DFT (PBEsol) run on SnCuZr in P-6m2, no. 187, (11-20)-oriented surface, slab thickness = 6.6 Å finished: work function = 4.3 eV
DFT (PBEsol) run on Ir2Mg4GeSi in P-6m2, no. 187, Ga dopant on a Ge site, substituted fraction x = 1/4 finished: substitution energy = 0.2 eV
DFT (LDA) run on Cu4IrTa in F-43m, no. 216 finished: computed band gap = 0.0 eV
HISS run on CuNiCo in P4mm, no. 99, (110)-oriented surface, slab thickness = 6.9 Å (remark: doubtful: it includes the strain energy of another functional's geometry) finished: surface energy = 1.1 J/m2
PBEsol+DMFT run on PtCoSe4 in C2/m, no. 12, nanosheet, 1L finished: computed band gap = 0.0 eV
DFT (r2SCAN) run on Hf3S4Se2, nanosheet finished: ionization potential = 6.3 eV
DFT (r2SCAN) run on L12 AlFe3, Pd dopant on a Fe site, with 16.7% palladium finished: mean distance from the doped site to its 12 nearest neighbours = 2.619 Å, change in volume per atom = 4.848 %
hybrid DFT (HSE06) run on Bi2Al2Pt4Zr3Hf in C2, no. 5 finished: computed band gap = 1.2 eV
DFT (LDA) run on Fe5Si3 in P63/mcm, Al substituting for Fe (15-fold site), 1 in 20 (remark: doubtful: it includes the strain energy of another functional's geometry) finished: substitution energy = -0.2 eV
HISS run on RuCo2Ni3Al6 in P2/m finished: density of states within about 0.4 eV of the Fermi level = 0.234 states/eV per atom, spin polarisation near the Fermi level = 6.92 %, largest spin moment on one atom = 1.433 μB
hybrid DFT (HSE06) run on SnNiCuAg in R-3m, no. 166, (10-10)-oriented surface, slab thickness = 5.0 Å finished: computed band gap = 0.0 eV
DFT (r2SCAN) run on Bi3In4Au4Sb in Cm, no. 8, neutral Au vacancy (next to 4 Bi, 3 In and 1 Sb), 36-atom cell, chemical potentials of the pure elements (remark: doubtful: it includes the strain energy of another functional's geometry) finished: formation energy = 0.3 eV
hybrid DFT (HSE06) run on NiAs-type NiPo, (10-10)-oriented surface, slab thickness = 7.2 Å (remark: doubtful) finished: density of states within about 0.2 eV of the Fermi level = 0.409 states/eV per atom
SCAN0 run on Cu2SiSe3 in Cmc21, no. 36 finished: computed band gap = 2.6 eV
DFT (r2SCAN) run on Heusler GaCo2V, Ir dopant on a Co site, with 25% iridium finished: density of states within about 0.4 eV of the Fermi level = 0.390 states/eV per atom, net spin moment of the cell = 4 μB, largest spin moment on one atom = 1.437 μB
mBEEF run on SeS2 in P1, no. 1, In dopant on a Se site (site 1 of 2), substituted fraction x = 1/12 finished: computed widest gap near the Fermi level = 0.857 eV, computed gap between filled and empty levels = 0.290 eV